{"compound": "IrPd4Al5", "space_group": "P4/mmm, No. 123", "method": "r2SCAN", "unscreened Drude ħω_p [eV]": 6.54, "minimum unscreened plasma energy over polarizations [eV]": 6.31, "lowest plasmon frequency [eV]": 19.20, "plasmonic figure of merit −ε′/ε″ at 633 nm": 1.1, "solar-weighted absorptance of an optically thick sample [%]": 32, "daylight transmittance of a 10 nm film [%]": 59}